DFT results

B₄WY (Pbam), Si_B defect, Wyck. 4h, x/a = 0.21, y/b = 0.81, z/c = 0.5, allowed chemical potentials that minimize the defect's E_f / r2SCAN with HSE06 band edges / defect formation enthalpy with the Fermi energy at midgap 0.95 eV
BeCdTe₂ (I4̄2d), Va_Te defect, in the growth environment that most promotes this defect / r2SCAN+rVV10 with HSE06 band edges (remark: further charges may be stable) / defect formation enthalpy with the Fermi energy at midgap 1.92 eV
CdSe₄Zn₃ (Amm2), Va_Zn defect, 2a site, fractional coordinates 0, 0, 0.5, growth limit where the defect forms most readily / r2SCAN+rVV10 with HSE06 band edges (remark: further charges may be stable) / defect formation enthalpy with the Fermi energy at midgap 1.07 eV
Rb2Cu2TiS4 (P42/mcm), Al on Ti's site, in the growth that favours it most / r2SCAN with HSE06 band edges (remark: further charges may be stable) / defect formation enthalpy with the Fermi energy at midgap 0.34 eV
Cu₃NbS₂Se₂ (Cmm2), W_Nb defect, in the growth environment that most promotes this defect / r2SCAN with HSE06 band edges (remark: further charges may be stable) / defect formation enthalpy with the Fermi energy at midgap 0.47 eV
O₂₅P₆Si₅ (R3̄), As_Si defect, 6c site at fractional coordinates (0, 0, 0.18), growth optimized for forming this defect / r2SCAN with HSE06 band edges / defect formation enthalpy with the Fermi energy at midgap 1.34 eV
B₂BaF₈ (C2/m), K_Ba defect, in the growth environment that most promotes this defect / r2SCAN with HSE06 band edges (remark: further charges may be stable) / defect formation enthalpy with the Fermi energy at midgap -2.05 eV
CdMgSe₂ (R3m), Mg_Cd defect, in the growth environment that most promotes this defect / r2SCAN+rVV10 with HSE06 band edges / defect formation enthalpy with the Fermi energy at midgap 0.01 eV
As₄Be₂GeSi (I4̄), Si_Be defect, 2a site, fractional coordinates 0, 0, 0, growth limit where the defect forms most readily / r2SCAN with HSE06 band edges (remark: further charges may be stable) / defect formation enthalpy with the Fermi energy at midgap 1.22 eV
Cd₃S₂Te (Fdd2), Co_Cd defect, 16b site (0.02, 0.08, 0.51), under growth conditions most favorable to the defect / r2SCAN+rVV10 with HSE06 band edges (remark: further charges may be stable) / defect formation enthalpy with the Fermi energy at midgap 0.27 eV
Ga₂InSb₃ (Cc), O_Sb defect, 4a site, fractional coordinates 0.37, 0.41, 0.11, growth limit where the defect forms most readily / r2SCAN+rVV10 with HSE06 band edges / defect formation enthalpy with the Fermi energy at midgap 2.24 eV
Cu₂O₄W (P1̄), S_O defect, Wyckoff 2i, x = 0.13, y = 0.66, z = 0.6, growth conditions giving the defect its lowest formation energy / r2SCAN with HSE06 band edges / defect formation enthalpy with the Fermi energy at midgap 2.04 eV